[transition-state theory on HSE06-D3(BJ)//r²SCAN+rVV10] non-crystalline SiO2 with 4.1 surface OH groups per square nanometer, reaction O-H* + RuCpEt(CO)2 → O-Ru(C5H5)(CO)2* + C2H6 (RuCpEt(CO)2 = dicarbonyl(cyclopentadienyl)(ethyl)ruthenium) at a full inhibitor layer of acetic acid (bound by AcOH + OH* → C2H3O2* + H2O; 3.4 per nm²), 1.45 nm² periodic slab, gas held at 10 Pa (remark: not checked against measurements; a higher saddle may lie on the way; a spectator ligand has slipped on or left its metal; an unconfirmed saddle; one patch of a glass that a learned potential made; the slab has a lower form; with estimated vibrations): lg(k/s⁻¹) for the reaction starting from the adsorbed state, 250 °C = -20.3
[transition-state theory on HSE06-D3(BJ)//r²SCAN+rVV10] a-HfO2 (F coverage: 6.7 nm⁻²), reaction MoCl5 → MoCl4* + Cl* at a full inhibitor layer of butanethiol (bound by BuSH + F* → C4H9S* + HF; 4.2 per nm²), less one molecule per cell,, 1.19 nm² periodic slab, gas held at 10 Pa (remark: not checked against measurements; one patch of a glass that a learned potential made; the slab has a lower form; with estimated vibrations): lg(k/s⁻¹) for the reaction starting from the adsorbed state, 400 °C = 3.3
[transition-state theory on optB88-vdW//r²SCAN+rVV10] clean W(110), reaction Mo(cht)(CO)3 → C10H7MoO3* + H* (by C-H scission; Mo(cht)(CO)3 = tricarbonyl(cycloheptatriene)molybdenum) at a full inhibitor layer of butylphosphonic acid (bound by BuPO3H2 → PC4H10O3* + ½ H2; 5.4 per nm²), 1.48 nm² periodic slab, gas held at 10 Pa (remark: not checked against measurements; a surface atom is drawn up, over an unknown barrier; from a constrained structure, not a true saddle; the inhibitors move aside, over an unknown barrier; with estimated vibrations): lg(k/s⁻¹) for the reaction starting from the adsorbed state, 250 °C = -80.3
[transition-state theory on HSE06-D3(BJ)//r²SCAN+rVV10] Cl- and NH-capped β-Si3N4(0001) (6.0 and 6.0 sites/nm², respectively), reaction N-H* + RuO4 → N-RuO3(OH)*, 1.50 nm² periodic slab, gas held at 10 Pa (remark: r2SCAN+rVV10 missed its lab check on sticking probabilities; with estimated vibrations): lg(k/s⁻¹) for the reaction starting from the adsorbed state, 250 °C = -20.1
[transition-state theory on optB88-vdW//r²SCAN+rVV10] Si(100)-(2×1) with one Si–OH and one Si–H per dimer and all Si–OH sites along the same edge of the row, reaction Si-H* + RuCp2 → Si-Ru(C5H5)* + CpH (with further changes of bonds; RuCp2 = bis(cyclopentadienyl)ruthenium), 1.18 nm² periodic slab, gas held at 10 Pa (remark: r2SCAN+rVV10 missed its lab check on sticking probabilities): lg(k/s⁻¹) for the reaction starting from the adsorbed state, 250 °C = -7.7
[transition-state theory on rev-vdW-DF2//r²SCAN+rVV10] amorphous TiO2 with 4.1 OH per nm², carrying the product of O-H* + Ru(chd)(CO)3 → O-Ru(CO)3(chd·H)*, reaction Ru(CO)3(chd·H)* + H2 → Ru(CO)2(chd·H)(H2)* + CO, 1.46 nm² periodic slab, gas held at 10 Pa (remark: not checked against measurements; a lower path may exist; one patch of a glass that a learned potential made; the ligand could probably leave far faster unaided; with estimated vibrations): lg(k/s⁻¹) for the reaction starting from the adsorbed state, 250 °C = -2.3
[transition-state theory on rev-vdW-DF2//r²SCAN+rVV10] clean Mo(110), reaction Mo(CO)6 → Mo(CO)6* (between the inhibitors) at a full inhibitor layer of (dimethylamino)trimethylsilane (bound by SiMe3(NMe2) → SiC5H14N* + ½ H2; 2.0 per nm²), 1.54 nm² periodic slab, gas held at 10 Pa (remark: not checked against measurements; from a constrained structure, not a true saddle; its electronic state is in doubt; the inhibitors move aside, over an unknown barrier; the top may be a constrained point on the way into the layer; with estimated vibrations): lg(k/s⁻¹) for the reaction starting from the adsorbed state, 250 °C = 2.9
[transition-state theory on HSE06-D3(BJ)//r²SCAN+rVV10] OH-terminated a-MoO3 (4.1 OH/nm²) as a model for molybdenum native oxide, reaction Ru(tmm)(CO)3 → Ru(tmm)(CO)2* + CO (Ru(tmm)(CO)3 = tricarbonyl(trimethylenemethane)ruthenium) at a full inhibitor layer of butanethiol (bound by BuSH + OH* → C4H9S* + H2O; 4.1 per nm²), 1.46 nm² periodic slab, gas held at 10 Pa (remark: not checked against measurements; an unconfirmed saddle; one patch of a glass that a learned potential made; with estimated vibrations): lg(k/s⁻¹) for the reaction starting from the adsorbed state, 250 °C = -14.6
[transition-state theory on optB88-vdW//r²SCAN+rVV10] clean Cu(111), reaction Co(CO)3(NO) → O* + C3CoNO3*, 0.88 nm² periodic slab, gas held at 10 Pa (remark: r2SCAN+rVV10 missed its lab check on sticking probabilities): lg(k/s⁻¹) for the reaction starting from the adsorbed state, 250 °C = 6.5, log10 of the backward rate constant (s⁻¹) at 250 °C = -0.4, log10 of the forward rate per site in s⁻¹ at 250 °C, ignoring the reverse reaction = -2.8
[transition-state theory on r²SCAN+rVV10] wurtzite CoO(0001) with 5.7 bridging OH per nm² (a model of cobalt's native oxide), reaction [C4H9S]* + MoCl5 → Cl* + [C4H9S]MoCl4 at a full inhibitor layer of butanethiol (bound by BuSH + OH* → C4H9S* + H2O; 5.7 per nm²), 1.40 nm² cell, gas at 10 Pa (remark: not checked against measurements; from a constrained structure, not a true saddle; its electronic state is in doubt; the top may be a constrained point on the way into the layer; with estimated vibrations): lg(k/s⁻¹) for the reaction starting from the adsorbed state, 400 °C = -4.6, log10 of the reaction probability at 400 °C = -16.6
[transition-state theory on rev-vdW-DF2//r²SCAN+rVV10] clean Ru(0001), reaction [C4H11O3Si]* + HfCl4 → Cl* + [C4H11O3Si]HfCl3* at a full inhibitor layer of butyltrihydroxysilane (bound by Si(nBu)(OH)3 → SiC4H11O3* + ½ H2; 5.1 per nm²), less one molecule per cell,, 1.57 nm² periodic slab, gas held at 10 Pa (remark: not checked against measurements; a higher saddle may lie on the way; from a constrained structure, not a true saddle; the reference layer relaxed to a lower form; the top may be a constrained point on the way into the layer; with estimated vibrations): lg(k/s⁻¹) for the reaction starting from the adsorbed state, 250 °C = 4.2
[transition-state theory on optB88-vdW//r²SCAN+rVV10] clean TiN (100) facet, reaction Mo(CO)6 → Mo(CO)5* + CO* at a full inhibitor layer of hexanethiol (bound by HexSH → C6H13S* + ½ H2; 5.6 per nm²), less one molecule per cell,, 1.78 nm² periodic slab, gas held at 10 Pa (remark: not checked against measurements; from a constrained structure, not a true saddle; with estimated vibrations): lg(k/s⁻¹) for the reaction starting from the adsorbed state, 250 °C = -53.0